When Mn6Te5S [R3] (-0.8% uniaxial strain along [11-20]) is calculated with GGA-PBEsol, the largest local spin magnetic moment μ_spin is 3.711 μ_B, the energy relative to the unstrained structure is 0.245 meV atom⁻¹ and the σ (uniaxial, tension positive) is -0.492 GPa.

We ran HSE06 on H4MnAs3NS6 [R3] (ε_biax = +2.25% in the (0001) plane, all other strains zero) and found that its m_e* is 1.01 m₀.

We ran HSE06+BSE on lanthanum lutetium aluminum oxide (LaLuAl2O6) [P-3m1] (at a pressure of 20 GPa) and found that its n at 589 nm including e–h interaction is 2.004.

When C18H12ClN3O3 [P-1] (at a pressure of 8 GPa) is calculated with GW (G0W0 from r²SCAN), the theoretical E_g is 3.44 eV.

When MoPt3 intermetallic [Pm-3m] ((001)-plane biaxial strain: +1.5%) is calculated with HSE06, the total magnetic moment per atom is 0.55 Bohr magnetons per atom.

We ran HSE06+D3(BJ) on C7H3IN4 [P21] (at a pressure of 1.5 GPa) and found that its theoretical minimum direct energy gap is 3.546 eV and its hole effective mass (harmonic mean over directions) is 1.450 m₀.

We ran HSE06 on CuAl8 intermetallic [I4/mmm] (in the unit cell of NbAl8) and found that its theoretical E_g is 0.00 eV.

We ran optPBE-vdW on BaLaPt4 intermetallic [F-43m] and found that its formation energy is -0.95 eV per atom.

When Zr3RhFe2Al3 intermetallic [P-62m] is calculated with GGA-PBEsol, the formation energy is -0.57 eV per atom.

We ran GGA-PBEsol on Ag3PSe4 [Pmn21] and found that its theoretical minimum direct energy gap is 0.489 eV.

We ran SevenNet-l3i5 (machine-learned potential) on Ir2PtAl3 intermetallic [P4/mmm] and found that its elastic modulus C44 is 48.69 GPa, its Poisson's ratio ν_H in the Hill approximation is 0.398, its isotropic aggregate V_P is 4.708 km/s, its transverse acoustic velocity v_T in polycrystalline form is 1.937 km/s and its elastic Debye temperature θ_D is 269.4 K.

When Ni3CuIn2 [P3m1] (on the lattice of Au3CuIn2) is calculated with optB88-vdW (remark: doubtful: a control may not isolate what it is meant to, or may not be quite as described), the average DOS within approximately ±0.2 eV of the Fermi level is 1.147 states/eV per atom and the largest local spin magnetic moment μ_spin is 0.005 μ_B.

We ran HSE06 on Ti8Si2C3N [Cm] (+3% [001]/[010] shear strain) and found that its theoretical E_g is 0.00 eV.

We ran PET-MAD-S 1.6 (machine-learned potential) on Ir21B6Sn2 [Fm-3m] and found that its mean atomic volume is 13.1 Å3/atom.

We ran r²SCAN+D3(BJ) on CdAgAsS4 [I-4] and found that its m_e* is 0.33 m₀.

We ran GGA-PBEsol on Hg4PbSeTe4 [Imm2] and found that its m_e* is 0.26 m₀.